First-principles data

| formula | space group | system | theory | remark | E_f [eV] |
|---|---|---|---|---|---|
| Hf2InN | R3m | neutral Hf on the In site, 28-atom host supercell, chemical potentials taken from the elemental phases | r2SCAN+D3(BJ)-ATM | - | 0.8 |
| CaYPd4Ga2 | P-6m2 | neutral Ga vacancy, 32-atom host supercell, chemical potentials taken from the elemental phases | HSE06 | doubtful: it includes the strain energy of another functional's geometry | 2.3 |
| NbAlC | P4/nmm | neutral C vacancy, 48-atom host supercell, chemical potentials taken from the elemental phases | HSE06 | doubtful: it includes the strain energy of another functional's geometry | 0.2 |
| WMo3SSe7 | P3m1 | neutral Mo on the Se site (site 3 of 7), 36-atom host supercell, chemical potentials taken from the elemental phases | rVV10 | - | 4.6 |
| In6TeS2Se3 | Cm | neutral S vacancy (site 2 of 2), 36-atom host supercell, chemical potentials taken from the elemental phases | r2SCAN+D4+SOC | doubtful: it includes the strain energy of another functional's geometry | 2.9 |
| La2Zn5Al3 | P-4m2 | neutral C interstitial, 30-atom cell, from the pure elements | N12 | doubtful: it includes the strain energy of another functional's geometry | 1.6 |
| Ba6S5Te | C2/m | neutral Ba vacancy (site 2 of 2), 36-atom host supercell, chemical potentials taken from the elemental phases | PET-OMat-S (machine-learned potential) | - | 5.8 |
| MnRh5Cu2 | I4/mmm | neutral Rh on the Mn site, 32-atom host supercell, chemical potentials taken from the elemental phases | LDA | doubtful: it includes the strain energy of another functional's geometry | 0.1 |
| Sr2CaAg2 | P4/mbm | neutral Ag self-interstitial, 30-atom host supercell, chemical potentials taken from the elemental phases | HSE06 | doubtful: it includes the strain energy of another functional's geometry | 0.6 |
| Hf4CuGaC2 | P-6m2 | neutral Hf vacancy (site 1 of 2), 32-atom host supercell, chemical potentials taken from the elemental phases | r2SCAN | - | 5.3 |
| InAl5As6 | R3 | neutral As vacancy (site 1 of 4), 24-atom host supercell, chemical potentials taken from the elemental phases | HSE06 | doubtful: it includes the strain energy of another functional's geometry | 4.9 |
| K3BiAs6Se12 | P-3 | neutral As vacancy, 44-atom host supercell, chemical potentials taken from the elemental phases | HSE06 | doubtful: it includes the strain energy of another functional's geometry | 1.6 |
| Mg2Sc6N | Fm-3m | neutral Sc self-interstitial, 36-atom host supercell, chemical potentials taken from the elemental phases | LDA | doubtful: it includes the strain energy of another functional's geometry | 2.6 |
| In5GaP2Sb4 | Cm | neutral In vacancy (site 1 of 5), 24-atom host supercell, chemical potentials taken from the elemental phases | PBEsol | doubtful: it relaxed to a cell whose proportions differ from the given one's by over 8% | 2.2 |
| Mg3CdZn4S8 | Cm | neutral S interstitial, 32-atom cell, from the pure elements | r2SCAN | - | 1.8 |
| Ti2Al5 | P-1 | neutral Al vacancy (site 1 of 3), 28-atom cell, Al-rich | rev-vdW-DF2 | doubtful: it includes the strain energy of another functional's geometry | 1.6 |
| ZrTiGe2Te2 | P4mm | neutral Ti vacancy, 24-atom host supercell, chemical potentials taken from the elemental phases | HSE06 | doubtful: it includes the strain energy of another functional's geometry | 2.9 |
| Ni2Sn3 | P63/mmc | neutral Ni vacancy, Sn-rich case, periodic cell with 30 atoms | HSE06 | doubtful: it includes the strain energy of another functional's geometry | 0.6 |
| Fe5Ga3 | Cmmm | neutral H interstitial defect, Fe-rich case, periodic cell with 32 atoms | PBEsol | - | 0.1 |
| Mg4La2PdAu | Amm2 | neutral N interstitial defect, 32-atom host supercell, chemical potentials taken from the elemental phases | SevenNet-l3i5 (machine-learned potential) | - | -2.1 |
| BaPt4Al6 | P-6m2 | neutral Al vacancy (12-fold site), 33-atom cell, from the pure elements | PBEsol | - | 2.2 |
| Hf3TaSe8 | P-3m1 | neutral Hf interstitial, 36-atom cell, from the pure elements | rVV10 | - | -1.1 |
| Cd5ZnSe6 | P3m1 | neutral Se self-interstitial, 36-atom host supercell, chemical potentials taken from the elemental phases | PET-MAD-S 1.6 (machine-learned potential) | - | 0.9 |
| Y2Ni4ZnAs3 | P-4m2 | neutral Ni self-interstitial, 30-atom host supercell, chemical potentials taken from the elemental phases | PBEsol | - | 2.0 |
| Y2Pt4CuGe3 | P-4m2 | neutral Pt self-interstitial, 30-atom host supercell, chemical potentials taken from the elemental phases | PBEsol | - | 1.0 |
| ScHCl | R-3m | neutral Cl self-interstitial, 24-atom host supercell, chemical potentials taken from the elemental phases | r2SCAN+D3(BJ) | - | 1.3 |
| SbP5 | Cm | neutral P vacancy (site 2 of 5), Sb-rich case, periodic cell with 60 atoms | HSE06+D3(BJ) | doubtful: it includes the strain energy of another functional's geometry | 1.8 |
| Cd2SSe | P-1 | neutral Se vacancy (site 2 of 2), 36-atom host supercell, chemical potentials taken from the elemental phases | SG4 | doubtful: it includes the strain energy of another functional's geometry | 1.5 |
| NbMo3S3Se5 | Cm | neutral S vacancy (next to 3 Mo), 24-atom host supercell, chemical potentials taken from the elemental phases | r2SCAN-L | doubtful: it includes the strain energy of another functional's geometry | 3.2 |
| Ba2SiS4 (barium orthothiosilicate) | P21/m | neutral S on the Si site, 28-atom host supercell, chemical potentials taken from the elemental phases | PBEsol | - | 4.1 |
| Ni2Au3CuSn6 | P-3m1 | neutral Sn vacancy (site 1 of 3), 36-atom cell, from the pure elements | HSE06 | doubtful: it includes the strain energy of another functional's geometry | 1.4 |
| NbW3S5Se3 | P3m1 | neutral S vacancy (site 2 of 5), 36-atom host supercell, chemical potentials taken from the elemental phases | HSE06+D3(BJ) | doubtful: it includes the strain energy of another functional's geometry | 4.4 |